MgSn$_3$O$_4$ (space group P4mm, no. 99), at 0.5 GPa
functional: rev-vdW-DF2
volumetric strain: -2.486 %

ZnAl$_2$P$_2$I$_2$ (space group R3m, no. 160), at 1 GPa
functional: rVV10
volumetric strain: -3.258 %

BaZrAu$_4$Al$_4$ (space group P4mm, no. 99), at 2 GPa
functional: PBE
volumetric strain: -2.237 %

NaEuZn$_2$ (space group P4/mmm, no. 123), at 1 GPa
functional: PBE
volumetric strain: -4.173 %